Formula, System, Theory, Remark, Result
the reaction ZrBr4* + H* → ZrBr3* + HBr* on Al-terminated D023-ZrAl3(110), -, RPBE//rev-vdW-DF2, this method puts whole depositions too far uphill, "surface reaction energy ΔE, each adsorbate in its own cell 1.99 eV"
"silanol-terminated SiO2 (α-cristobalite, (101) face) with 4.9 single ≡Si–OH sites per nm²", "O atom (in Cl2HO3Si; bonded to O and Si) of the adsorbed product of the step O-SiHCl2* + O3 → O-SiCl2(OOOH)* (earlier: SiHCl3 binds at O-H and loses Cl as HCl), adsorbed at a surface density of 0.61 × 10¹⁴ per cm²", HSE06 ΔSCF on r²SCAN+rVV10 geometries, not checked against measurements; the product may have lower forms, ΔBE(O 1s) vs. O bonded to O in O3(g) -2.71 eV